Computed values

Q: What does MS1 give for NbRhCo2Ni2 [No. 44] (remark: doubtful: it includes the strain energy of another functional's geometry)?
A: The excess enthalpy over a mechanical mixture of F-43m NbRhNi4 and F-43m NbRhCo4 is 3.156 meV per atom.